{"compound": "YRhB4", "space_group": "I4/mmm", "method": "r²SCAN", "mean atoms-in-molecules (AIM) basin volume for Y [Å³]": 13.5, "mean atoms-in-molecules (AIM) basin volume for Rh [Å³]": 16.1, "mean atoms-in-molecules (AIM) basin volume for B [Å³]": 8.9}
{"compound": "LaZnAsO", "space_group": "R-3m", "method": "r²SCAN", "stiffness matrix element C11 [GPa]": 165, "stiffness matrix element C12 [GPa]": 60.4, "stiffness matrix element C13 [GPa]": 49.8, "stiffness matrix element C33 [GPa]": 161, "stiffness matrix element C44 [GPa]": 39.7, "stiffness matrix element C14 [GPa]": 3.2}
{"compound": "trigonal potassium sodium rhodium chloride (K2NaRhCl6)", "space_group": "P-3m1", "method": "r2SCAN+rVV10 shifted to the HSE06 gap", "static refractive index n(0)": 1.76, "high-frequency dielectric constant": 3.09, "real refractive index (589 nm)": 1.80, "long-wavelength Δn": 0.008, "optical birefringence at 589 nm": 0.011, "Abbe number (ν_d)": 24}
{"compound": "monoclinic intermetallic Y2ZnGa2", "space_group": "C2/m", "method": "r²SCAN", "mean atoms-in-molecules (AIM) basin volume for Y [Å³]": 17.5, "mean atoms-in-molecules (AIM) basin volume for Zn [Å³]": 19.9, "mean atoms-in-molecules (AIM) basin volume for Ga [Å³]": 25.9}
{"compound": "tetragonal intermetallic NbV5Mo2", "space_group": "I4/mmm", "method": "r²SCAN", "principal component of the electric field gradient at the niobium site [×10²¹ V/m²]": 0.79, "EFG asymmetry (Nb)": 0.00, "absolute value of the nuclear quadrupole coupling constant of niobium [MHz]": 6.13, "highest nuclear quadrupole resonance frequency of niobium [MHz]": 1.02, "principal component of the electric field gradient at the molybdenum site [×10²¹ V/m²]": 0.75, "EFG asymmetry (Mo)": 0.54}
{"compound": "monoclinic aluminum tantalate (AlTaO4)", "space_group": "P2_1/c", "method": "HSE", "calculated E_gap [eV]": 4.01}
{"compound": "cubic intermetallic MgMnNiRh", "space_group": "F-43m", "method": "r²SCAN", "reflectivity for light of wavelength 450 nm [%]": 45, "reflectivity for light of wavelength 550 nm [%]": 55, "reflectivity for light of wavelength 633 nm [%]": 57, "reflectivity for light of wavelength 650 nm [%]": 58}
{"compound": "monoclinic lithium manganese chromium oxide (Li3Mn2CrO6)", "space_group": "C2/m", "method": "r2SCAN+U", "formation energy relative to the convex hull [meV per atom]": 43, "density [g/cc]": 4.30}